* In1 Na5 S4 (No. 11): DFT-HSE06 V/N 23 Å^3/atom
* Ca2 Cs1 H6 Rb1 (No. 225): vdW-DF V/N 20 Å^3/atom
* Ba1 Bi1 Ca2 Pb1 S1 Sb1 (No. 107): DFT (LDA) V/N 32 Å^3/atom
* F6 K1 Li1 Rh1 Tl1 (No. 216): MS-B86bl V/N 15 Å^3/atom
* In2Ga2BAs5 (Cm): DFT-HSE06 V/N 23 Å^3/atom
* MnRhP (Pnma): DFT-r2SCAN V/N 13 Å^3/atom
* C2 Co1 Pu1 (No. 38): rVV10 V/N 13 Å^3/atom
* Al2 As4 Ga1 In2 Sb1 (No. 44): DFT-PBEsol V/N 26 Å^3/atom
* Ba1 Ca8 Sr4 (No. 12): DFT-r2SCAN V/N 49 Å^3/atom
* Cs4 La4 S1 Se3 Te4 (No. 160): DFT-HSE06 V/N 39 Å^3/atom
* Ca3 Ge4 In1 La1 Sn1 (No. 6): SevenNet-l3i5 (machine-learned potential) V/N 25 Å^3/atom
* Ca1 Cu2 Mg5 (No. 71): DFT (LDA) V/N 20 Å^3/atom